Task: estimate the PBEsol ΔSCF on HSE06 geometries result for a Zn atom (bonded to 5 O at 1.96 to 2.17 Å; 4.5 Å into the amorphous InGaZnO4 from the interface) in a stack of amorphous HfO2 on amorphous InGaZnO4 (remark: atoms' shifts narrowly missed their lab check; one small model of the interface).
Answer: core-level Zn 2p binding-energy shift (relative to the mean line inside the amorphous InGaZnO4) -0.45 eV, initial-state part of the Zn 2p shift (relative to the mean line inside the amorphous InGaZnO4) -0.48 eV and final-state (screening) part of the Zn 2p shift (relative to the mean line inside the amorphous InGaZnO4) 0.03 eV

Q: What does HSE06-D3(BJ)//r²SCAN+rVV10 give for the etch step (*O)Si(OH)3 + H3PO4(g) → *OH + Si(OH)3(OPO(OH)2)(g) (H3PO4 breaking the last Si-O back bond; once the site has reacted with 1 H2O) on (0001)-oriented α-quartz (SiO₂) with 9.7 × 10¹⁴ geminal surface hydroxyls per cm² (1.44 nm² surface cell) (remark: r2SCAN+rVV10 missed its lab check on barriers; a barrierless path may exist; a higher saddle may lie on the way)?
A: The activation barrier (from the adsorbed state) is 1.58 eV, the transition-state energy (relative to the separated reactants) is 0.39 eV, the reverse barrier (from the adsorbed products) is 1.28 eV and the overall barrier (largest rise from any state to a later one, desorption included) is 1.76 eV.

Q: What does harmonic transition-state theory on rev-vdW-DF2 give for *AlH(CH₃)₂ + *RhCl(PF₃)₂ → *AlH(CH₃)₂Cl + *Rh(PF₃)₂ on the mixed Al/Rh-terminated RhAl(110) surface (remark: this method missed its lab check on barriers; a bond is so stretched that an adsorbate may be little more than its pieces; the barrier may be far too high, as the path may not begin at the reactant's lowest pose; only an estimate, as no saddle converged)?
A: The log10 of the forward rate constant in s⁻¹ (200 °C, per site at unit coverages) is -4.9, the log10 of the forward rate constant in s⁻¹ (300 °C, per site at unit coverages) is -2.1, the log10 of the forward rate constant in s⁻¹ (400 °C, per site at unit coverages) is -0.1 and the log10 of the backward rate constant in s⁻¹ (300 °C, per site at unit coverages) is -8.7.

Q: What does r²SCAN with semicore states give for an O atom (bonded to 2 In and 2 Zn at 1.97 to 2.09 Å) in amorphous In-Zn-O with In:Zn = 1:1 (non-defective cell, melt-quench realization 2) (remark: such values missed their lab check; a learned potential made the glass)?
A: The quadrupole coupling C_Q of ¹⁷O is -1.23 MHz.

Q: What does r²SCAN give for wurtzite Al₀.₇₅Sc₀.₂₅N with zirconium substituted on 6.25% of cation sites and a compensating cation-vacancy concentration of 2.08% of cation sites ((0001) film, in-plane biaxial strain -3%, a single quasi-random Al₃₂Sc₁₂Zr₃N₄₈ configuration) (remark: not checked against measurements)?
A: The static permittivity perpendicular to c (at fixed strain) is 9.46 and the static permittivity along c (at fixed strain) is 13.20.

Task: estimate the GGA-PBEsol result for H interstitial segregant at the (112)[1-10] symmetrical tilt grain boundary in CuAl₂ (θ phase) (one impurity atom per 0.83 nm²) (remark: not checked against measurements).
Answer: segregation energy from an interstitial site in bulk CuAl2 (negative if bound) (most stable site) -0.10 eV

Q: What does r²SCAN give for hydrogen interstitial (H_i) in a-In-Ga-Zn-O with In:Ga:Zn = 1:1:2 (H attached to both Ga (1.66 Å) and Zn (1.78 Å), 2.37 Å from the closest O, charge state q = -1) (remark: a learned potential made the glass; this method's wavenumbers just missed their lab check)?
A: The highest harmonic wavenumber of H is 1578 cm-1 and the Bader charge of H is -0.46 e.

Q: What does rev-vdW-DF2 give for the reaction [RuCl2(CO)3]2(g) + 8 SiHCl3(g) → Ru2Si3(s) + 5 SiCl4(g) + 6 CO(g) + 8 HCl(g) (remark: this method missed its lab check, putting depositions too far uphill)?
A: The electronic reaction energy is 6.30 eV, the reaction free energy with each gas at 1 bar (200 °C) is -0.41 eV, the reaction free energy with each gas at 1 bar (300 °C) is -1.69 eV and the reaction free energy with each gas at 1 bar (400 °C) is -2.95 eV.

Task: estimate the one-shot HSE06 on r²SCAN+rVV10 orbitals and geometries result for a slab model of the orthorhombic Pca21 Hf₀.₅Zr₀.₅O₂ (111) surface (free-standing, 5 cation layers) (polar axis c, Hf and Zr in alternate planes, at -3% biaxial strain, bare, faces named by its polarization as cut) (remark: not checked against measurements).
Answer: energy of the equally strained crystal that it was cut from relative to the bulk monoclinic (P21/c) phase without strain 147.9 meV per cation

Task: estimate the DLPNO-CCSD(T)/CBS//B3LYP-D4 plus ωB97M-V/SMD solvation with no outer waters result for the aqueous-phase reaction [Hf(OH)₂(H₂O)₆]²⁺ + NH₂OH → [Hf(NH₂O)(OH)(H₂O)₅]²⁺ + 2 H₂O (ligand, in any protonation state: hydroxylamine) (remark: not checked against measurements, and ωB97M-V/SMD's mean absolute error on binding constants is 8.1 log units).
Answer: log10 of the equilibrium constant at 25 °C 8.0

Q: What does r²SCAN give for rock salt-type Al₀.₆₇Sc₀.₃₃N:B (4.17% of cations) (no applied stress, one SQS realization with cell contents Al₃₀Sc₁₆B₂N₄₈) (remark: not checked against measurements)?
A: The lattice constant a is 4.229 Å.

Q: What does optB88-vdW//r²SCAN+rVV10 give for the reaction AlMe3 → C3H8Al* + H* (by C-H scission; AlMe3 = trimethylaluminium) on Cu₂O(100) with 5.6 bridging OH per 100 Å² (model for the native oxide on copper) (1.43 nm² supercell) (remark: not checked against measurements)?
A: The reaction energy (from the separated reactants to the adsorbed products) is -0.77 eV.